| Formula | Symmetry | Theory | Electrons per atom (filled shells, Rh 4d) | Band centre from the Fermi level (filled shells, Rh 4d) [eV] | Electrons per atom (filled shells, Zn 3d) | Band centre from the Fermi level (filled shells, Zn 3d) [eV] | Electrons per atom (filled shells, Ge 4s) | Band centre from the Fermi level (filled shells, Ge 4s) [eV] |
|---|---|---|---|---|---|---|---|---|
| Sr2Rh4ZnGe3 | #115 | r2SCAN | 8.6 | -2.62 | 10 | -7.32 | 1.5 | -9.20 |